ZnIn₂Se₄ (zinc indium selenide) (space group R3m, no. 160) (under biaxial strain of +3% in the (0001) plane, other dimensions fixed) was studied in vdW-DF2, where its calculated band gap equals 0.00 eV. In the lab, unstrained ZnIn2Se4 (phase not stated) shows a band gap of 1.82 eV (one of three discrepant reported values).

CrMoN2 (space group P4/mmm) (at 9 GPa) was studied in HSE06 (remark: doubtful), where its calculated band gap equals 0.00 eV.